fluorine diffusion in the Cu lattice by r²SCAN (remark: this method missed its lab check) -> migration energy of the F–vacancy pair on Cu sites 1.04 eV, Em of interstitial F 0.21 eV